At the r²SCAN+rVV10 level, La2PdAs in Cmcm shows a 5d-projected local density of states at the Fermi level per eV per lanthanum atom of 0.99, a 4f-projected local density of states at the Fermi level per eV per lanthanum atom of 0.066, a 4d-projected local density of states at the Fermi level per eV per palladium atom of 0.11, a 4s-projected local density of states at the Fermi level per eV per arsenic atom of 0.006 and a 4p-projected local density of states at the Fermi level per eV per arsenic atom of 0.064.

Measurements on LiClO4 (Pnma) find a density of 2.428 g/cm³ (orthorhombic). According to r2SCAN, lithium perchlorate in Pnma has a shear modulus of 18.0 GPa, an elastic modulus (E) of 45.1 GPa, a Poisson's ratio (μ) of 0.25, a density ρ of 2.50 g/cm³, a modulus of hydrostatic compression of 28.7 GPa and a universal anisotropy index A^U of 0.81.

At the r²SCAN+rVV10 level, DyPaPo4 in Imm2 shows a density of electronic states at εF of 0.21 per eV per atom.

According to r2SCAN, Sr3Mg2Ga9 in Immm has a Ga–Ga nearest-neighbor distance of 2.63 Å, a dNN(Mg–Ga) of 2.82 Å and a dNN(Sr–Ga) of 3.22 Å.

According to r2SCAN, La2ScInO6 in P2_1/c has a principal EFG component Vzz at the La site of -13.1 ×10²¹ V/m², a η of the EFG at La of 0.16, an unsigned quadrupole coupling constant (QCC) of La of 65.3 MHz, a max. NQR freq. (La) of 14.0 MHz, a principal EFG component Vzz at the Sc site of -0.73 ×10²¹ V/m² and a η of the EFG at Sc of 0.88.

At the r²SCAN+U level, Bi17W3O34 in P1 shows a cell volume per atom of 16 Å3/atom.

According to r²SCAN+U+rVV10, Cs3NaCr2Br9 in P-3m1 has an effective DOS Nv (T = 300 K) of 2.1e+20 cm^-3, a ΔE to next VB (same spin) of 1.11 eV and an absolute energy difference between the majority- and minority-spin VBMs of 1.16 eV.

At the r2SCAN level, DyCo2Ge2 in I4/mmm shows a product of resistivity and electron mean free path along the least favourable axis of 19.3 ×10⁻¹⁶ Ω m².

According to r²SCAN+rVV10, C15H17O4P in P2_1 has a hull distance of 145 meV atom⁻¹, a cohesive energy (E_coh) of 4.93 eV atom⁻¹ and a density ρ of 1.42 g/cm³.

At the r2SCAN level, Ca2Pt4Zn5 in Fmmm shows a cell volume per atom of 18 Å3/atom.

According to r2SCAN, TiTa3In2C2 in P3m1 has a mean Bader basin volume V_Bader of Ti of 10.1 Å3, a mean Bader basin volume V_Bader of Ta of 14.6 Å3, a mean Bader basin volume V_Bader of In of 22.6 Å3 and a mean Bader basin volume V_Bader of C of 11.7 Å3.

According to r²SCAN+rVV10, CrNbSe5 in P2_1/m has a product of resistivity and electron mean free path along the least favourable axis of 186 ×10⁻¹⁶ Ω m² and a transport spin polarization Pt of 23 %.

According to r2SCAN, GdIrSi in Pnma has an electron occupation of the 5d subshell per gadolinium atom of 2.3, a normalized first moment of the occupied Gd 5d projected density of states about EF of -2.91 eV, an electron occupation of the 4f subshell per gadolinium atom of 7.1, a normalized first moment of the occupied Gd 4f projected density of states about EF of -4.92 eV, an electron occupation of the 5d subshell per iridium atom of 8.0 and a normalized first moment of the occupied Ir 5d projected density of states about EF of -3.23 eV.

At the r2SCAN level, Ba2Mg4InSi3 in P-4m2 shows a product of resistivity and electron mean free path along the least favourable axis of 210 ×10⁻¹⁶ Ω m².

According to r2SCAN, Zn2InSbO6 in C2/c has a calculated minimum direct band gap of 1.80 eV and a calculated Eg (with SOC) of 1.72 eV.

Measurements on MnPO4 (phase not stated) find a Curie-Weiss temperature of -53 K. According to r²SCAN+U, MnPO4 in Pnma has an AFM ordering temperature (TN) of 28 K, a T_ord (mean field) of 43 K, a Weiss temperature of -36 K, a magnon bandwidth W of 7.6 meV, a maximum magnon propagation speed of 3.0 km s⁻¹ and a smallest spin wave velocity of 0.60 km s⁻¹.